Task: estimate the r2SCAN+rVV10 result for the lutetium hafnium tin sulfide Lu2HfSnS6 (space group R3).
Answer: magnetic moment 0.00 Bohr magnetons per atom

Task: estimate the r²SCAN result for the magnesium cobalt nitride MgCoN (space group P42/mmc).
Answer: magnetic moment 0.00 Bohr magnetons per atom

Q: What does r2SCAN+rVV10 give for ordered InTe0.25Se0.75 (space group R-3m)?
A: The magnetic moment is 0.00 Bohr magnetons per atom.

Q: What does r2SCAN+rVV10 give for the silver aluminum telluride Ag5AlTe4 (space group P-42m)?
A: The magnetic moment is 0.00 Bohr magnetons per atom.

Q: What does r2SCAN+rVV10 give for La3RuSbSiO2Cl (space group P4/nmm)?
A: The magnetic moment is 0.00 Bohr magnetons per atom.

Task: estimate the r²SCAN result for ZrTaOs2 intermetallic (space group Fm-3m).
Answer: magnetic moment 0.00 Bohr magnetons per atom

Q: What does r2SCAN+rVV10 give for KNaSb2F10 (space group P1)?
A: The magnetic moment is 0.00 Bohr magnetons per atom.

Task: estimate the r²SCAN result for ordered GaSb0.125As0.875 (space group R3m).
Answer: magnetic moment 0.00 Bohr magnetons per atom

Q: What does r²SCAN give for the iron nickel phosphide FeNiP (space group P4/nmm)?
A: The magnetic moment is 0.00 Bohr magnetons per atom.

Task: estimate the r2SCAN+rVV10 result for barium thorate (space group Pnma).
Answer: magnetic moment 0.00 Bohr magnetons per atom

Q: What does r²SCAN give for Pt3AgSn4 intermetallic (space group P-3m1)?
A: The magnetic moment is 0.00 Bohr magnetons per atom.

Task: estimate the r²SCAN result for InAlO3 (space group R32).
Answer: magnetic moment 0.00 Bohr magnetons per atom